Simulation summary

[ωB97X-D3(BJ)] gaseous ScCl3(CO)⁻, doublet, anion of: carbonyltrichloroscandium: Hirshfeld charge q(Sc) = 0.32 e, least positive Hirshfeld partial charge among the chlorine atoms = -0.38 e, highest net charge on an individual chlorine atom from Hirshfeld population analysis = -0.35 e, Hirshfeld charge of the carbonyl ligand = -0.23 e, Hirshfeld spin population ρ_spin(Sc) = 0.38, minimum Hirshfeld spin population on any Cl atom = 0.01
[ωB97X-D3(BJ)] gaseous Sc(SiH3)3⁺, doublet, rearranged, cation of: tris(silyl)scandium: Hirshfeld charge q(Sc) = 0.70 e, Hirshfeld spin population ρ_spin(Sc) = 0.83
[ωB97X-D3(BJ)] gaseous ScH2(NH2), name: amidodihydridoscandium: Hirshfeld charge q(Sc) = 0.70 e, Hirshfeld net atomic charge of each hydrogen atom bonded only to the central scandium atom = -0.25 e, sum of Hirshfeld atomic charges in the amido ligand = -0.21 e
[ωB97X-D3(BJ)] gaseous ScCp3, name: tris(cyclopentadienyl)scandium: Hirshfeld charge q(Sc) = 0.43 e, Hirshfeld partial charge on each cyclopentadienyl group = -0.15 e
[ωB97X-D3(BJ)] gaseous ScCl2(OEt)⁺, doublet, cation of: dichloro(ethoxo)scandium: Hirshfeld charge q(Sc) = 0.87 e, Hirshfeld atomic charge of each Cl = -0.14 e, stockholder (Hirshfeld) charge on the EtO ligand = 0.40 e, Hirshfeld spin population ρ_spin(Sc) = 0.01, Hirshfeld spin population per Cl atom = 0.02, Hirshfeld spin on the OEt group = 0.96
[ωB97X-D3(BJ)] gaseous ScBr2(NH2)⁺, doublet, cation of: amidodibromoscandium: Hirshfeld charge q(Sc) = 0.83 e, least positive Hirshfeld partial charge among the bromine atoms = -0.08 e, highest net charge on an individual bromine atom from Hirshfeld population analysis = -0.05 e, sum of Hirshfeld atomic charges in the amido ligand = 0.30 e, Hirshfeld spin population ρ_spin(Sc) = 0.00, minimum Hirshfeld spin population on any Br atom = 0.01
[ωB97X-D3(BJ)] gaseous Sc(MeCp)2, name: bis(methylcyclopentadienyl)scandium: Hirshfeld charge q(Sc) = 0.33 e, Hirshfeld charge on each methylcyclopentadienyl ligand = -0.17 e, Hirshfeld spin population ρ_spin(Sc) = 0.76, Hirshfeld spin population on each methylcyclopentadienyl ligand = 0.12
[ωB97X-D3(BJ)] gaseous ScH3⁺, doublet, rearranged, cation of: scandium trihydride: Hirshfeld charge q(Sc) = 1.02 e, least positive Hirshfeld partial charge among the hydrogen atoms = -0.18 e, highest net charge on an individual hydrogen atom from Hirshfeld population analysis = 0.08 e, Hirshfeld spin population ρ_spin(Sc) = 0.95, minimum Hirshfeld spin population on any H atom = -0.01, highest H Hirshfeld spin population = 0.03
[ωB97X-D3(BJ)] gaseous Sc(MeCp)3⁺, doublet, cation of: tris(methylcyclopentadienyl)scandium: Hirshfeld charge q(Sc) = 0.39 e, Hirshfeld charge on each methylcyclopentadienyl ligand = 0.21 e, Hirshfeld spin population ρ_spin(Sc) = -0.07, Hirshfeld spin population on each methylcyclopentadienyl ligand = 0.36
[ωB97X-D3(BJ)] gaseous Sc(MeCp)⁺, doublet, cation of: (methylcyclopentadienyl)scandium: Hirshfeld charge q(Sc) = 0.88 e, Hirshfeld partial charge of the methylcyclopentadienyl (MeCp) ligand = 0.12 e, Hirshfeld spin population ρ_spin(Sc) = 0.90, Hirshfeld spin on the C₅H₄Me ligand = 0.10
[ωB97X-D3(BJ)] gaseous ScI⁺, doublet, cation of: scandium monoiodide: Hirshfeld charge q(Sc) = 1.04 e, Hirshfeld charge q(I) = -0.04 e, Hirshfeld spin population ρ_spin(Sc) = 1.01, Hirshfeld spin population ρ_spin(I) = -0.01
[ωB97X-D3(BJ)] gaseous Sc(NH2)2⁻, singlet, anion of: diamidoscandium: Hirshfeld charge q(Sc) = -0.29 e, partial charge carried by each NH₂ moiety in the Hirshfeld scheme = -0.35 e
[ωB97X-D3(BJ)] gaseous Sc(SH)3, name: tris(sulfanyl)scandium: Hirshfeld charge q(Sc) = 0.58 e, sum of Hirshfeld atomic charges within each sulfanyl group = -0.19 e